Formula, System, Theory, Remark, Result
interstitial O at the coincidence interface of IrAl(110) with Ta-terminated WC-type TaN(0001), "one solute atom per 1.14 nm², matched at 9:16 surface cells, rotated by 5.9°, TaN strained by -0.4% and -4.2%", DFT-PBEsol, "not checked against measurements; an idealized interface, with no sites tried inside the TaN", lowest segregation energy relative to an interstitial site in bulk IrAl (negative = favored) -3.36 eV
reaction Sc(cyclo[CCHCHCHCH])(Cp)* → Sc(Cp)* + cyclo[CCHCHCHCH]* on Al/Sc-terminated Al3Sc(111), -, rev-vdW-DF2, this method missed its lab check; DFT didn't follow the whole path, Ea from the adsorbed reactant 1.02 eV
gas-phase dissociative electron attachment e⁻ + W(CO)5(NCMe) → W(CO)4(NCMe)⁻ + CO, NCMe: acetonitrile, PBE0-D3(BJ)//ωB97X-D3(BJ), not checked against measurements, 0 K thermochemical threshold energy 0.57 eV
"initially bare Si(100), with buckled dimers (p(2×2)), after adsorbing 10.2 Cl per nm²", "reaction 1/2 Cl2(g) → Cl(surface), 1.18 nm² cell", HSE06//r²SCAN+rVV10, "r2SCAN+rVV10 missed its lab check on metals; a rebuilt layer, which a real surface needn't reach", "integral reaction energy at this coverage, averaged from zero coverage -2.16 eV; avg. reaction energy, initial coverage 8.5 nm⁻², final coverage as stated -1.69 eV"